DFT results

1. gas-phase ion-pair formation e⁻ + Al(vinyl)Cl2 → Al(vinyl)Cl⁺ + Cl⁻ + e⁻: r²SCAN-D4//ωB97X-D3(BJ) (remark: not checked against measurements) thermochemical onset at 0 K 8.57 eV
2. gas-phase reaction Al(CH3)Br2 → AlBr + CH3Br: optB88-vdW//PBE0-D3(BJ) (remark: the same calculation in ωB97M-V missed its lab check on main-group barriers) activation enthalpy ΔH‡ at 298 K, one step 358.1 kJ mol⁻¹
3. Ga1 In1 O4 Zn1 (R3m), Fe-on-Ga substitution: DD-RSH-CAM (remark: this method missed its lab check) most positive thermodynamically stable charge state 1 e, lowest stable net charge 0.00 e
4. La2RhSi3 (P6/mmm), r2SCAN structure: LAK + Boltzmann transport with a constant mean free path (remark: not checked against measurements) orbital MR (B ⊥ I, Bλ = 100 T nm, three-axis average) 4.7 %, orbital MR (B ⊥ I, Bλ = 1000 T nm, three-axis average) 99 %, orbital LMR at B × MFP = 100 T nm (mean of three axes) 2.7 %, orbital LMR at B × MFP = 1000 T nm (mean of three axes) 35 %